Computed values

When Zr2NS (P63/mmc) is calculated with MACE-MPA-0 (machine-learned potential), the lowest zone-center optical phonon frequency (negative if imaginary) is 87.15 1/cm.

We ran BLYP on CuLa₂Si (Fm-3m, no. 225) and found that its lowest zone-center optical phonon frequency (negative if imaginary) is 64.07 1/cm.

When Mg6Zn2N (P4/mmm) is calculated with PBEsol, the lowest zone-center optical phonon frequency (negative if imaginary) is 97.47 1/cm.

We ran GFN1-xTB (tight binding) on ordered Sn₀.₃₇₅Si₀.₁₂₅Ge₀.₅ (Amm2, no. 38) ((100) biaxial strain, ε = +0.5%) and found that its lowest zone-center optical phonon frequency (negative if imaginary) is 33.79 1/cm.

When SrCu (R-3m) (-3% uniaxial strain along [0001]) is calculated with HSE06, the lowest zone-center optical phonon frequency (negative if imaginary) is 71.25 1/cm.

When VP4 (C2/c) is calculated with HISS, the lowest zone-center optical phonon frequency (negative if imaginary) is -125.6 1/cm.

When Al₃GaP₂Sb₂ (Cm, no. 8) is calculated with PET-OMat-S (machine-learned potential), the lowest zone-center optical phonon frequency (negative if imaginary) is 54.56 1/cm.

We ran HSE06 on Mn₂MgP₂ (P-3m1, no. 164) (remark: doubtful) and found that its lowest zone-center optical phonon frequency (negative if imaginary) is 124.3 1/cm.

We ran MACE-MPA-0 (machine-learned potential) on Sn₂NiBaGe (I4mm, no. 107) and found that its lowest zone-center optical phonon frequency (negative if imaginary) is 83.90 1/cm.

When Mo₂Nb₂CN₃ (P2/m, no. 10) is calculated with SevenNet-0 (machine-learned potential), the lowest zone-center optical phonon frequency (negative if imaginary) is -95.08 1/cm.

We ran PET-MAD-S 1.6 (machine-learned potential) on Zn₂Si (Fm-3m, no. 225) (+2% equibiaxial strain in (001), other strain components zero) and found that its lowest zone-center optical phonon frequency (negative if imaginary) is 118.1 1/cm.

When brownmillerite Al₂Ca₂O₅ is calculated with PBEsol, the lowest zone-center optical phonon frequency (negative if imaginary) is 152.2 1/cm, the average high-frequency dielectric constant is 3.473 and the long-wavelength refractive index n∞ averaged over polarisation directions is 1.864.